Calculated properties

When Al on In's site next to interstitial H in bixbyite In2O3 (Ia-3) (charge +1, on the In site with 6 O at 2.18 Å, atom: In with 6 O at 2.10 to 2.62 Å, 3.4 Å from the defect) is calculated with r²SCAN ΔSCF (remark: such values missed their lab check, which had only other elements), the In 3d core-level shift relative to the same site in the perfect crystal is 0.66 eV, the In 3d core-level binding energy shift relative to the average over In sites in the perfect crystal is 0.68 eV, the initial-state term of ΔE_B(In 3d) (defective minus perfect crystal, same site) is 0.67 eV and the screening contribution to the In 3d binding-energy shift with respect to the corresponding site in the pristine crystal is -0.01 eV. When a metal with a share of the trapped electrons at an O vacancy (charge 0) in non-crystalline In-Zn oxide of metal composition In:Zn = 1:3 is calculated with r²SCAN ΔSCF (remark: not checked against measurements; a learned potential made the glass; most sites may ionize in a larger cell; some sites include a lasting rearrangement of the glass), the site-averaged In 3d CLS (14 In sites, site BE minus mean In BE in the defect-free film) is -0.33 eV, the In 3d XPS binding-energy shift from the element's average in the defect-free film (lowest of 14 sites occupied by In) is -0.59 eV, the In 3d chemical shift with respect to the average In 3d binding energy in the defect-free film, highest of 14 sites where that atom is indium is 0.09 eV, the 1-standard-deviation spread of the In 3d XPS chemical shift over the 14 sites at which that atom is indium is 0.22 eV, the avg. ΔBE(In 3d) (10 sites bonded to 4 O, vs. mean In BE of the defect-free film) is -0.28 eV and the avg. ΔBE(In 3d) (3 sites bonded to 5 O, vs. mean In BE of the defect-free film) is -0.48 eV.